cubic lithium iodide (001) (Fm3̄m, #225), 8.9 Å film by RPBE (remark: doubtful: it includes the strain energy of another functional's geometry) -> surface energy per unit area 0.04 J/m²
trigonal HgCd₂S₂Se (112̄0) (P3m1, #156), 4.3 Å film by r²SCAN (remark: doubtful: it includes the strain energy of another functional's geometry) -> surface energy per unit area 0.29 J/m²
monoclinic In₂Al₅ (100) (C2/m, #12), 13.4 Å film by PBEsol (remark: doubtful: it includes the strain energy of another functional's geometry) -> surface energy per unit area 0.89 J/m²
hexagonal TiMoSi₂ (010) (P6̄m2, #187), 5.8 Å film by LDA (remark: doubtful: it includes the strain energy of another functional's geometry) -> surface energy per unit area 2.34 J/m²
tetragonal BaAl₄ (100) (I4/mmm, #139), 9.1 Å film by PBEsol -> surface energy per unit area 0.90 J/m²
orthorhombic PdNiGe₂ (010) (Pmc2₁, #26), 6.0 Å film by PBEsol -> surface energy per unit area 1.68 J/m²
InAlSb2 (P3m1), (11-20) surface, 6.8 Å film by PBE -> surface energy per unit area 0.39 J/m²
orthorhombic ordered Hf₀.₅Zr₀.₅O₂ (010) (Pmmn, #59), 5.4 Å film by MACE-MPA-0 (machine-learned potential) -> surface energy per unit area 1.58 J/m²
W2GeSi3 (Amm2), (010) surface, 9.2 Å film by PET-MAD-S 1.6 (machine-learned potential) -> surface energy per unit area 2.00 J/m²
C49 titanium disilicide (001), 7.2 Å film by PBEsol (remark: doubtful: it includes the strain energy of another functional's geometry) -> surface energy per unit area 1.88 J/m²
ScZnInO4 (R3m), (11-20) surface, 5.1 Å film by PBEsol -> surface energy per unit area 1.19 J/m²
orthorhombic dicalcium stannide (001), 4.8 Å film by PBE+D3(BJ) (remark: doubtful: it includes the strain energy of another functional's geometry) -> surface energy per unit area 0.98 J/m²